hexagonal zinc telluride (P6_3mc, no. 186), +1.2% biaxial strain in the (10-10) plane | DFT (PBEsol) (remark: doubtful) | static dielectric constant 11.3; vs measured: unstrained ZnTe (zincblende, F-43m): static permittivity = 10.1 (single crystal, clamped)
Ti5Au (Cmmm, no. 65) | r2SCAN meta-GGA (remark: without LO-TO splitting) | highest zone-center phonon frequency 278 cm-1